Computed values

crystal, space group, case, functional, result
trigonal Hg3SeTe2, P3m1, "neutral Te vacancy (site 1 of 2), 24-atom simulation cell", PBE+D3(BJ), theoretical gap between the highest occupied and lowest unoccupied levels 0.089 eV
CdZn5O6, P3m1, "Cu substituting for Zn (site 2 of 5), 1 in 15", GGA-PBE, total spin magnetic moment of the cell 1.013 μB; maximum local spin moment 0.566 μB